According to DFT-PBEsol, tetragonal AlCa2Sr (space group P4mm) has a near-Fermi-level density of states (DOS, window half-width ≈ 0.2 eV) of 0.842 states/eV per atom and an avg. Fermi velocity v_F of 3.422 10⁵ m/s.

At the DFT (r2SCAN) level, As replacing Te in tetragonal Ga2S2Te (space group I4_1md) (1 of 6 replaced) shows a lattice parameter a of 7.102 Å, a c of 10.26 Å, an average distance from the dopant site to its 2 nearest neighbors of 2.444 Å and a ΔV_atom/V_atom of -0.771 %.

At the DFT-PBEsol level, a neutral Ag vacancy defect (6-fold site) in cubic Ag5La (space group F-43m) (La-rich limit, 24-atom supercell) shows a defect formation energy of 0.64 eV.

According to DFT-PBEsol, Fe replacing In in monoclinic indium orthoniobate (1 of 4 replaced) has a theoretical largest energy gap near the Fermi level of 1.054 eV and a theoretical E_gap (HOMO-LUMO) of 1.054 eV.

At the DFT-PBEsol level, Ag2ZnAlF7 (space group Imma) shows a theoretical largest energy gap near the Fermi level of 1.595 eV and a theoretical E_gap (HOMO-LUMO) of 1.595 eV.

According to MACE-MPA-0 (machine-learned potential), Zr2FePtSbAs (space group Cc) has a ΔH_f of -0.74 eV/atom.

According to SevenNet-0 (machine-learned potential), S replacing O (site 1 of 3) in orthorhombic calcium selenate (space group Cmce) (1 of 16 replaced) has an energy of substitution of 2.28 eV.

According to DFT-PBEsol, a neutral Pd vacancy in Ca2Pd3Si (space group R-3m) (24-atom cell, from the pure elements) has a defect formation energy of 2.08 eV.